First-principles data

SrMoF6 (P312), +1.6% biaxial strain in the (11-20) plane / DFT-HSE06 / total magnetic moment per atom: 0.25 Bohr magnetons per atom
HgCd3STe3 (R3m) / DFT-HSE06 / formation enthalpy: -0.53 eV atom⁻¹